| compound | system | functional | remark | result |
|---|---|---|---|---|
| SiO2 on Si0.5Ge0.5(001) strained to Si | Si dangling bond (backed by two Si and one Ge, a model of the Pb1 centre) near the interface, 1.0 Å into the Si0.5Ge0.5 from interface 1, total charge +1, reaction: Si-H + H in a bond of the channel → bare Si + H2 | r2SCAN + harmonic transition-state theory | one path at one site in one model; only H's modes are counted; no tunnelling; the same calculation in HSE06 missed its lab check | kinetic isotope effect on the reverse rate, hydrogen over deuterium (at 125 °C) 2.3; kinetic isotope effect on the reverse rate, hydrogen over deuterium (at 400 °C) 2.1 |
| N-covered Ir(111) at a coverage of 7.9 N atoms/nm², starting from the clean surface | 0.76 nm² cell | RPBE//r2SCAN+rVV10 | r2SCAN+rVV10 missed its lab check on level shifts | work function 5.92 eV; change in work function from the unmodified surface 0.56 eV |
| hydroxylated α-Al2O3(0001), with 15.3 bridging OH per nm² | reaction O-H* + AlH3(NEtMe2) → O-AlH2(NEtMe2)* + H2 (first ligand exchange), 1.37 nm² cell | rev-vdW-DF2//r2SCAN+rVV10 | not checked against measurements | adsorption energy before reaction (negative if bound) -1.04 eV; reaction energy (from the separated reactants to the separated products) -1.23 eV; reaction energy (from the separated reactants to the separated products, at the best site found) -1.72 eV; reaction energy (from the separated reactants to the adsorbed products, before desorption) -1.32 eV; desorption energy of the gaseous product 0.09 eV |
| bare Cu(111) surface | reaction Hf(NMe2)4 → C8H23HfN4* + H* (by C-H scission; Hf(NMe2)4 = tetrakis(dimethylamido)hafnium) at a full inhibitor layer of iodoethane (bound by EtI → C2H5* + I*; 2.7 per nm²), 1.48 nm² cell, gas at 10 Pa | transition-state theory on rev-vdW-DF2//r2SCAN+rVV10 | not checked against measurements; a product has no bond to the surface, and might desorb; the inhibitors move aside, over an unknown barrier; with estimated vibrations | log10 of the reverse rate constant in s⁻¹ (250 °C) 11.7 |